1. missing O atom at the 180° domain boundary on (100) in tetragonal BaTiO₃, biaxially clamped to SrTiO₃ along a and b, defect charge state +2, located at (0.5, 0.5, 0) of the paraelectric parent cell, periodic wall area 65 Å² per defect: HSE06 on r2SCAN+rVV10 geometries (remark: not checked against measurements; the defect partly reverses its neighbours; uncorrected for its images' field, which can attract the wall) domain-wall binding energy of the defect (positive = bound) 0.035 eV, absolute domain-to-domain energy difference of the defect 0.001 eV
2. atomic Cl adsorbed on amorphous SiO2 with 2.1 OSiMe3 and 2.1 OH per nm², coverage 0.69 per nm², reacted: on 1 Si, CH3 came loose from the slab, and in the surface 1 Si-C bond opened: RPBE-D3//r2SCAN+rVV10 (remark: not checked against measurements; one small patch, and a learned potential made the glass; the surface is metastable, as it has a lower form; other products may be lower) adsorption energy with surface reaction, referenced to the gas-phase molecule (exothermic negative) -1.17 eV
3. amorphous In-Ga-Zn-O (In:Ga:Zn = 10:1:1), O atom (bonded to 3 In; to 3 In and 1 Ga without the defect; 2.55 Å from the defect) at an O vacancy (charge +2; the missing O was bonded to 2 In and 1 Ga; nearest metals In at 2.0 Å, In at 2.2 Å, Ga at 2.3 Å, In at 3.6 Å and Zn at 3.8 Å): r²SCAN (remark: such values missed their lab check; a learned potential made the glass; includes a lasting rearrangement of the glass) ¹⁷O C_Q -4.16 MHz, quadrupole asymmetry parameter η 0.89
4. amorphous In-Ga-Zn-O (In:Ga:Zn = 5:1:6), O atom (bonded to 2 In and 2 Zn; 3.32 Å from the defect) at interstitial H (charge -1; as a hydroxyl; nearest metals In at 2.5 Å, In at 2.6 Å, Zn at 2.6 Å, Zn at 2.7 Å and In at 2.9 Å): r²SCAN (remark: such values missed their lab check; a learned potential made the glass; it may ionize in a larger cell; metals trap two of the electrons, and in HSE06 such forms are almost never as stable as charge +1; includes a lasting rearrangement of the glass; the sign means little, as η is near 1) ¹⁷O C_Q 2.66 MHz, quadrupole asymmetry parameter η 0.93
5. gas-phase reaction Hf(NMe2)3(NEt2) → Hf(NMe2)3 + NEt2: PBE0-D3(BJ) (remark: not checked against measurements) bond-breaking enthalpy at 298 K 373.2 kJ/mol, molar reaction entropy Δ_rS_m at 298 K and 1 bar 195 J/(mol K)
6. reaction H₂* + F* → HF* + H* on Al-terminated Al₃Ta(110): r2SCAN+rVV10//rev-vdW-DF2 (remark: not checked against measurements) reaction energy at infinite separation of the adsorbed species 1.54 eV
7. SiF₄* → SiF₃* + F* on W(110): RPBE//rev-vdW-DF2 (remark: not checked against measurements) reaction energy at infinite separation of the adsorbed species -0.38 eV
8. an adlayer of CH on Si-terminated MnP-type RhSi(011) (axes b < a < c), 1.58 nm² cell: RPBE//rev-vdW-DF2 (remark: not checked against measurements; the surface itself rearranges) adlayer formation energy per adsorbate at 2.5/nm², with gaseous CH₄ and H₂ as reference states 2.23 eV, adlayer formation energy per adsorbate at 5.1/nm², with gaseous CH₄ and H₂ as reference states 2.23 eV, adlayer formation energy per adsorbate at 7.6/nm², with gaseous CH₄ and H₂ as reference states 2.27 eV, adlayer formation energy per adsorbate at 10.1/nm², with gaseous CH₄ and H₂ as reference states 2.38 eV, adlayer formation energy per adsorbate at 10.7/nm², with gaseous CH₄ and H₂ as reference states 2.41 eV, adlayer formation energy per adsorbate at 11.4/nm², with gaseous CH₄ and H₂ as reference states 2.46 eV
9. a-InGaZnO₄ obtained at a quenching rate of 270 K ps⁻¹, O atom (bonded to 2 In and 2 Zn; 2.89 Å from the defect) at interstitial H (charge +1; as a hydroxyl; nearest metals Ga at 2.5 Å, Ga at 2.6 Å, Ga at 2.7 Å, In at 2.8 Å and Zn at 2.8 Å): HSE06 on r2SCAN geometries (remark: such values missed their lab check; a learned potential made the glass; the sign means little, as η is near 1) ¹⁷O C_Q -2.92 MHz
10. gas-phase dissociative ionization e⁻ + SiMe2(OMe)2 → SiMe(OMe)2⁺ + CH3 + 2 e⁻: B2GP-PLYP-D3(BJ)//ωB97X-D3(BJ) (remark: not checked against measurements) thermochemical threshold at 0 K 9.84 eV
11. (0001) surface of β-Si₃N₄ covered by 6.0 NH₂ and 6.0 NH per nm², reaction N-H* + Si2Cl6 → N-Si(SiCl3)Cl2* + HCl (first ligand exchange; SiCl3 = trichlorosilyl), 1.50 nm² supercell: RPBE//r2SCAN+rVV10 (remark: not checked against measurements) adsorption energy before reaction, E(adsorbed) − E(separated) 0.84 eV
12. gaseous POI2⁺, singlet, cation of: diiodooxophosphorus: ωB97X-D3(BJ) Hirshfeld charge of the phosphorus atom 0.47 e, Hirshfeld charge of the oxygen atom -0.21 e, charge on each iodine atom by Hirshfeld partitioning 0.37 e
13. one boron atom incorporated on the tungsten sublattice of tetragonal WSi₂ at 5.1 Å below the silicon-terminated (112) face, B shifts off the site during geometry optimization: rev-vdW-DF2 h_B above the clean-surface top atomic plane -5.32 Å, shift of B from its lattice site 1.28 Å, nearest B–Si separation 2.00 Å, nearest B–W separation 2.25 Å, net charge on boron (Bader partitioning) -1.32 e, largest host-lattice atomic displacement u_max 0.26 Å
14. hydrogen-passivated Si(111) surface with one H per outermost Si atom, F atom (in ClF, which has no bond to the surface; bonded to Cl) of reacted ClF3 (split into ClF (with no bond to the surface) and 2 × F (on Si)), surface coverage 0.87 nm⁻²: PBEsol ΔSCF on r2SCAN+rVV10 geometries (remark: other products may be lower; less sure, as electrons probably drifted into a level that the hole pulls down; a charge-transfer final state, so the main line may lie higher) binding energy E_b of the fluorine 1s level with respect to the vacuum level of the surface without adsorbates (calibrated to one measured line) 689.52 eV
15. a shorted capacitor of wurtzite Al0.67Sc0.33N (0001) between C-ended TaC(111) electrodes, 8 cation planes thick, ordered alloy with zigzag chains of the rarer cation, rock-salt TaC strained to fit the film, abrupt single-domain model: RPBE on r2SCAN+rVV10 geometries (remark: the same calculation in HSE06 missed its lab check) conduction-band offset from the electrode Fermi level (P away from the interface) 1.58 eV, Schottky barrier for electrons Φ_Bn (P toward the contact) 1.96 eV, hole SBH at the interface on the tail side of the polarization vector 1.45 eV, Φ_p (P pointing toward the interface) 1.07 eV
16. gas-phase dissociative electron attachment e⁻ + GeH3(OMe) → GeH3⁻ + OCH3: PBE0-D3(BJ)//ωB97X-D3(BJ) (remark: not checked against measurements) thermochemical threshold at 0 K 1.91 eV
17. a single Ir adatom at an A step (with a square microfacet), with Ag in every second site of its edge, of Ir(111): transition-state theory on PBEsol with r2SCAN+rVV10's prefactor (remark: the same calculation in r2SCAN+rVV10 missed its lab check on barriers; the adatom is metastable, as it's lower once it enters or rearranges the surface; the added element's arrangement is assumed; the prefactor is assumed, and may be tenfold off) per-path rate constant for interlayer exchange down the step at 25 °C 1700 s⁻¹, per-path rate constant for interlayer exchange down the step at 100 °C 130000 s⁻¹, per-path rate constant for interlayer exchange down the step at 250 °C 1.7e+07 s⁻¹, per-path rate constant for interlayer exchange down the step at 400 °C 2.5e+08 s⁻¹
18. Al (Fm3̄m, #225), sheared along [11̄0] on (110), cell otherwise free to relax: r²SCAN (remark: past the first instability in r2SCAN) separation of the neighboring aluminum atoms pulled apart most when sheared to 20% strain 3.003 Å, separation of the neighboring aluminum atoms pulled apart most when sheared to 21% strain 3.015 Å, separation of the neighboring aluminum atoms pulled apart most when sheared to 21.9% strain 3.025 Å, separation of the neighboring aluminum atoms pulled apart most when sheared to 22.8% strain 3.036 Å, separation of the neighboring aluminum atoms pulled apart most when sheared to 24.5% strain 3.063 Å
19. the gas-phase insertion In(CH3)3 + SiCl2 → In(SiCl2CH3)(CH3)2: ωB97M-V on a saddle from the learned potential OrbMol-v2 (remark: not checked against measurements; DFT didn't confirm this saddle) relative electronic energy ΔE of the singlet TS (separated reactants as zero) -18.8 kJ/mol
20. gas-phase dissociative electron attachment e⁻ + TeMe(SH) → Te(SH)⁻ + CH3: ωB97M-V//ωB97X-D3(BJ) (remark: not checked against measurements) thermochemical threshold at 0 K 0.17 eV
21. Bi2 Ga1 La1 (P6/mmm, #191), r2SCAN-relaxed structure: r2SCAN + SOC (remark: without dispersion, so weakly bound layers or chains may lie too far apart) ⟨v_F⟩ 5.32 ×10⁵ m/s
22. gaseous WBr4S in the saturated vapor over solid W2Br8S2, molecular crystal, space group P21/c, Z = 2 in the primitive cell: r2SCAN+rVV10//rev-vdW-DF2 (remark: the same calculation in rev-vdW-DF2 missed its lab check on differences between like compounds; melting and decomposition are ignored; the crystal's vibrations may need more k-points) gas-phase mole fraction at the 1 Torr saturation temperature 1
23. 4H-SiC (P63mc), interstitial C next to interstitial H, 4H polytype, charge -1, C1 symmetry, local vibrational mode: the 3rd highest of 7 found about its light atoms, an asymmetric C-C-Si stretch: r²SCAN (remark: further local modes may be missing) harmonic isotopic shift Δν relative to ¹²C on ¹³C labeling of the defect's C atom -29.1 cm^-1, change in harmonic wavenumber when one carbon-12 atom 1.46 Å from the defect's carbon is replaced by carbon-13 -19.8 cm^-1
24. gaseous MoO2, name: molybdenum dioxide: r2SCAN-D4//ωB97X-D3(BJ) (remark: not checked against measurements) vertical IP 8.77 eV, vertical electron affinity (VEA) 1.67 eV, EA_ad 1.97 eV, anion vertical detachment energy 2.23 eV